DFT results

Calculations on GaAlTl2Se4 (I-42m) with HSE06 (remark: doubtful: the cell and its end members may not have kept one structure) yield a ΔH_mix relative to TlGaSe2 (I4/mcm) and TlAlSe2 (I4/mcm) of 1.162 meV per atom.